Simulation summary

r2SCAN meta-GGA predicts that Nb2VMo in F-43m (remark: without LO-TO splitting) has a highest optical phonon frequency at Γ of 256 cm-1.
MACE-MPA-0 (machine-learned potential) gives cubic Ru₆Hf₂C in Fm3̄m (remark: without LO-TO splitting) a highest optical phonon frequency at Γ of 534 cm-1.